## amorphous InGaZnO4, O atom (bonded to 3 In and 1 Ga at 1.90 to 2.29 Å), defect-free, quenched sample 5
r2SCAN results
remark: such values missed their lab check; a learned potential made the glass
¹⁷O QCC (C_Q): -3.22 MHz
quadrupole asymmetry parameter η: 0.32